Simulation summary

r2SCAN+rVV10 run on bare α-Al2O3(0001), Nb atom (in Cl4Nb; bonded to 4 Cl, and to 3 O of the surface) of reacted NbCl5 (split into Cl4Nb (on Al and O) and Cl (on Al)), coverage 0.73 per nm² (remark: other products may be lower) finished: shortest bond length Nb-Cl = 2.32 Å, longest bond length Nb-Cl = 2.63 Å, shortest bond length Nb-O (to the surface) = 1.89 Å, longest bond length Nb-O (to the surface) = 2.23 Å, height above the adsorbate-free surface's top heavy atom = 1.5 Å
CCSD(T)//ωB97X-D3(BJ) run on I atom loss from gaseous TeI3 to form TeI2 (remark: not checked against measurements) finished: bond dissociation energy at 0 K = 0.45 eV
ωB97M-V/SMD//B3LYP-D4 with no outer waters run on aqueous [Ge(HO2)2(OH)2(H2O)], trigonal bipyramidal, singlet, ligand bound by 2 O, protonated at O ×2; ligand, in any protonation state: peroxide finished: lowest Wiberg bond order from Ge to the ligand's O = 0.60, highest Wiberg bond order from Ge to the ligand's O = 0.66, lowest Wiberg bond order from Ge to hydroxide = 0.76, highest Wiberg bond order from Ge to hydroxide = 0.77, Wiberg bond order from Ge to water = 0.33
B2GP-PLYP-D3(BJ)//ωB97X-D3(BJ) run on gas-phase dissociative ionization e⁻ + Ta(NEt2)3 → Ta(NEt2)2 + NEt2⁺ (rearranged) + 2 e⁻ (remark: not checked against measurements) finished: thermochemical threshold energy at 0 K = 8.85 eV
r2SCAN on r2SCAN+rVV10 geometries run on β-Si3N4(0001) with 6.0 NH2 and 6.0 NH per nm², F atom (bonded to Hf; accepting an H bond from N; one of 2 alike) of intact adsorbed HfF4, coverage 0.67 per nm² finished: Bader charge of F (ground state) = -0.73 e, Bader charge of F (with the core hole, counting its charge) = 0.03 e, adsorbate's gain of Bader electrons with the core hole (which overstates the charge transfer) = 0.11
r2SCAN-D4//ωB97X-D3(BJ) run on gas-phase reaction between ScCl3 and SiH3 yielding ScCl2 and SiH3Cl by abstraction (remark: the same calculation in ωB97M-V missed its lab check on activation energies; the saddle lies below the separated products) finished: activation enthalpy at 298 K (from separated reactants, doublet path) = -23.4 kJ/mol
optB88-vdW//rev-vdW-DF2 run on Ta(CH3)2Cl2 adsorbed on Al-terminated Al3Ta(110) (remark: the same calculation in rev-vdW-DF2 missed its lab check) finished: formation energy (against Ta(s), CH4(g), HCl(g) and H2(g)) = -2.08 eV
DFT (r2SCAN) run on 4H-SiC (space group P63mc), O on C's site next to interstitial O, 4H polytype, charge 0, C1 but nearly Cs symmetry, local vibrational mode: the 2nd highest of 3, an asymmetric Si-O-Si stretch finished: harmonic wavenumber = 1118 cm-1, harmonic wavenumber (¹⁸O in place of ¹⁶O at both of the defect's O) = 1070 cm-1
DFT (r2SCAN) run on RuYSi (space group Pnma, No. 62), relaxed using the r2SCAN functional, b the shortest axis and c the longest finished: mean Fermi velocity = 2.96 ×10⁵ m/s
ωB97M-V//r2SCAN+rVV10 run on HNMe2 adsorbed on hydroxylated monoclinic HfO2(-111), with 2.3 terminal OH and 2.3 bridging OH per nm², 0.76 intact molecules per nm² (remark: not checked against measurements) finished: adsorption energy (negative if bound) = -1.59 eV
r2SCAN+rVV10 run on Si(111), with one H on each top Si atom, etch step (*Si)3Si• + CCl4(g) → (*Si)3SiCl + CCl3(g) (the dangling bond taking Cl from CCl4), 1.15 nm² cell (remark: this method missed its lab check on barriers; no saddle was found; semilocal DFT tends to lower or remove radicals' barriers; the barrier from the intact adsorbed state is unknown) finished: activation barrier (from the start of the path) = 0.00 eV, overall barrier (largest rise from any state to a later one, desorption included) = 0.26 eV
DFT (r2SCAN) run on amorphous Ga2O3, 13 O atoms (those within 4 Å of the defect) at an O vacancy holding one H (charge +1; as H on metal; the missing O was bonded to 3 Ga; nearest metals Ga at 1.7 Å, Ga at 2.5 Å, Ga at 2.6 Å, Ga at 3.6 Å and Ga at 3.6 Å) (remark: not checked against measurements; a learned potential made the glass; includes a lasting rearrangement of the glass; without the cell's charged background, about 0.2 eV higher per unit of positive charge) finished: mean initial-state O 1s binding-energy shift (relative to the same atoms without the defect) = -0.02 eV